DFT results

RbCsAu4As2 (space group F222) by r2SCAN+rVV10 -> theoretical band gap 0.89 eV
HfTiNbN3 (space group P3m1, No. 156) by DFT-r2SCAN -> theoretical band gap 0.00 eV
Ca3PdIn3Sn2 (space group P-62m, No. 189), (10-10) slab, 6.5 Å film by HSE03 -> theoretical band gap 0.00 eV
Mg2ZnO3 (space group Cmc21, No. 36), (100) slab, 9.8 Å film by HSEsol -> theoretical band gap 4.05 eV
Fe12GaSn (space group P2/m, No. 10) by PBEsol+DMFT -> theoretical band gap 0.00 eV
Ti2NbAl5 (space group I4/mmm, No. 139), (100) slab, 9.8 Å film by HISS -> theoretical band gap 0.00 eV
HfZr2S3Se3 (space group R3, No. 146), freestanding sheet, 2 layers by DFT (LDA) -> theoretical band gap 0.53 eV
MgNb2Ir2 (space group P4/mbm, No. 127) by DFT-HSE06 -> theoretical band gap 0.00 eV